Calculations on an In atom (neighbours O at 2.06, 2.10, 2.16, 2.28 and 2.29 Å; H at 1.95 Å; nearest metal Ga at 2.99 Å; 1.95 Å from the defect) at an O vacancy holding one H (charge +1; as H on metal; the missing O was bonded to 3 In and 1 Zn; nearest metals In at 2.1 Å, In at 2.1 Å, In at 2.5 Å, Zn at 2.7 Å and Ga at 3.1 Å) in amorphous InGaZnO4 quenched at 3 K/ps with DFT (r2SCAN) (remark: not checked against measurements; a learned potential made the glass; without the cell's charged background, about 0.2 eV higher per unit of positive charge; with the core hole its sign may differ) yield an initial-state In 1s core-level binding energy shift relative to the In average in the defect-free film of -0.14 eV and a defect-induced initial-state shift in the In 1s binding energy of the same atom of 0.35 eV.